DFT results

Formula; Symmetry; System; Method; Remark; Result
Co2Fe; P-6m2, No. 187; at 4 GPa; DFT (LDA); -; "average DOS within approximately ±0.2 eV of the Fermi level 1.502 states/eV per atom; spin polarisation in the vicinity of the Fermi level 1.26 %; maximum atom-resolved spin moment 1.411 μ_B"
SrZrSe3 (strontium zirconium selenide); P6_3/mmc, No. 194; -; DFT (r2SCAN); doubtful; average DOS within approximately ±0.2 eV of the Fermi level 0.092 states/eV per atom
C15 Ir2Y; -; -1% biaxial strain in the (001) plane; LDA (VWN); -; average DOS within approximately ±0.2 eV of the Fermi level 0.594 states/eV per atom
Ag5NiSn2; Pmm2; at 6 GPa; vdW-DF2; -; average DOS within approximately ±0.2 eV of the Fermi level 0.381 states/eV per atom
Ni2EuGe2; I4/mmm, No. 139; -0.5% uniaxial strain along [110]; DFT (PBE); doubtful; "average DOS within approximately ±0.2 eV of the Fermi level 1.320 states/eV per atom; spin polarisation in the vicinity of the Fermi level 45.62 %"
TaAl; P4/mmm; +2% uniaxial strain along [001]; DFT (PBE); doubtful; average DOS within approximately ±0.2 eV of the Fermi level 0.342 states/eV per atom
Au2PdIn; Pmmm; -; rev-vdW-DF2; -; "average DOS within approximately ±0.2 eV of the Fermi level 0.471 states/eV per atom; Fermi velocity averaged over the Fermi surface 6.356 10⁵ m/s"
MoSiC2; P-4m2, No. 115; +2% biaxial strain in the (001) plane; DFT (PBEsol); -; "average DOS within approximately ±0.2 eV of the Fermi level 0.666 states/eV per atom; Fermi velocity averaged over the Fermi surface 3.904 10⁵ m/s; elastic strain energy 7.329 meV per atom; average in-plane stress (tensile positive) 5.201 GPa"